With PBE, we obtain for AlTaO4 (Cmc21, No. 36) (uniaxial strain ∥ [001]: -1.5%) (remark: doubtful) a mean electron mass of 2.31 m_e.

Calculations on Se (P3121, No. 152) (uniaxial strain ∥ [11-20]: -1%) with LDA (remark: doubtful: the gap is so narrow that the bands may be inverted) yield a hole mass (harmonic mean over directions) of 0.136 m_e. As measured, unstrained Se (trigonal, P3121) has a hole mass of 1.4 m_e (density-of-states).